First-principles data

Task: estimate the HSE06 hybrid DFT result for N on O's site next to Zn on Al's site in alpha-Al2O3 (space group R-3c) (charge 0, spin 1, about C1 symmetry, nucleus: Al with 5 O at 1.84 to 1.96 Å and 1 N at 1.94 Å, 1.94 Å from the atom with the most spin) (remark: the isotropic part lacks core polarization).
Answer: isotropic hyperfine parameter a for ²⁷Al -13.5 MHz and ²⁷Al dipolar hyperfine coupling b (A∥ = a_iso + 2b) 2.36 MHz

Q: What does HSE06 hybrid DFT give for a complex of scandium substituting for aluminum and a nitrogen vacancy in wurtzite aluminum nitride (space group P6_3mc) (charge -2, spin 1/2, about C1 symmetry, nucleus: Al with 3 N at 1.95 to 1.97 Å, 2.81 Å from the atom with the most spin) (remark: the isotropic part lacks core polarization)?
A: The isotropic hyperfine parameter a for ²⁷Al is 164 MHz and the ²⁷Al dipolar hyperfine coupling b (A∥ = a_iso + 2b) is 12.6 MHz.

Q: What does PBEsol on HSE06 geometries give for a complex of aluminum substituting for zirconium and an interstitial fluorine atom in m-zirconia (charge -1, spin 1/2, about C1 symmetry, nucleus: Al with 5 O at 1.83 to 2.14 Å, part of the defect, 3.62 Å from the atom with the most spin) (remark: this charge is never the stable one; the isotropic part lacks core polarization)?
A: The isotropic hyperfine parameter a for ²⁷Al is -0.29 MHz and the ²⁷Al dipolar hyperfine coupling b (A∥ = a_iso + 2b) is 0.28 MHz.

Task: estimate the HSE06 hybrid DFT result for a complex of an aluminum substitutional and an oxygen substitutional in diamond (carbon) (charge 0, spin 1/2, about Cs symmetry, nucleus: Al with 1 O at 1.71 Å and 3 C at 1.77 to 1.80 Å, part of the defect, 2.66 Å from the atom with the most spin) (remark: the isotropic part lacks core polarization).
Answer: isotropic hyperfine parameter a for ²⁷Al -3.48 MHz and ²⁷Al dipolar hyperfine coupling b (A∥ = a_iso + 2b) 1.26 MHz